DFT results

PBE+U gives tetragonal Co1 Eu2 O7 Sn2 [P-421m] a largest local spin magnetic moment μ_spin of 6.720 Bohr magnetons.

SevenNet-0+D3(BJ) (machine-learned potential) predicts that orthorhombic Ge2 N4 Si1 [Imma] has a cell volume per atom of 9.5 Å^3/atom.

PBEsol gives rhombohedral Bi1 Fe2 O6 Sc1 [R3] a formation energy per atom of -1.81 eV atom⁻¹.

PBEsol predicts that rhombohedral Cr1 Na1 Se2 [R-3m] (-0.75% uniaxial strain along [1-100]) has a lattice constant c of 20.26 Å, a theoretical density of 4.813 g/cm3, an average distance from each atom to its closest neighbor of 2.629 Å, a shortest Cr–X distance (X in the first shell) of 2.522 Å, a distance from chromium to the furthest atom in its first coordination sphere of 2.529 Å and an average transverse strain of 0.216 %. As measured, unstrained Cr1 Na1 Se2 (F5_1 type, R-3m) has a = 3.71, c = 20.29 Å.

PBE gives tetragonal O6 Pb1 Ru1 Sr2 [I4/m] an electronic density of states at the Fermi level N(EF) of 0.217 states/eV per atom, a spin polarization near EF of -52.82 % and a largest local spin magnetic moment μ_spin of 1.718 Bohr magnetons.

r2SCAN gives trigonal Ga3 In1 N3 Sb1 [P3m1] a calculated band-gap energy of 0.00 eV.

PET-OMat-S (machine-learned potential) gives monoclinic Cr1 Hf1 N4 Zr2 [C2/m] a cell volume per atom of 11.3 Å^3/atom.

r2SCAN gives orthorhombic Pt1 Sn4 [Ccce] (-3.6% biaxial strain in the (001) plane, other dimensions held) an average distance from each atom to its closest neighbor of 2.757 Å, a shortest Sn–X distance (X in the first shell) of 2.757 Å and a distance from tin to the furthest atom in its first coordination sphere of 2.946 Å.